Crystal  Space group  Method  Remark  Result
Bi2 In3 O8  C2/m  r2SCAN  -  first-neighbor distance r(In–O) 2.14 angstrom; first-neighbor distance r(Bi–O) 2.17 angstrom
Co5 Nb1 Ti4  P4/mmm  r2SCAN  metallic, and in good metals electrons carry most of the heat  bulk/shear modulus ratio 1.96; longitudinal elastic wave velocity (vl) 6.29 km/s; transverse elastic wave velocity vt 3.47 km/s; Debye sound velocity vD 3.86 km/s; Debye temperature (ΘD) 482 K; minimum phonon thermal conductivity 1.3 W/mK
As1 B1 P1 Rb3  Cc  r2SCAN+rVV10  -  mean Bader effective charge QB of Rb 0.77 e; mean Bader effective charge QB of B -0.74 e; mean Bader effective charge QB of As -1.03 e; mean Bader effective charge QB of P -0.54 e
C3 Mo2 Zr2  C2/m  r2SCAN  -  elastic tensor component C11 323 GPa; elastic tensor component C12 122 GPa; elastic tensor component C13 196 GPa; elastic tensor component C22 407 GPa; elastic tensor component C23 98.9 GPa; elastic tensor component C33 435 GPa